When a 2D sheet of ordered Hf0.5Zr0.5SnSe4 is calculated with LDA (remark: doubtful: it includes the strain energy of another functional's geometry), the mixing enthalpy ΔH_mix with respect to ZrSnSe4 and HfSnSe4 in the same 2D structure is 0.066 meV per atom.